Simulation summary

HSE06 gives BeCdSe2 [Cm] (at 1.5 GPa) a calculated smallest direct gap of 2.534 eV.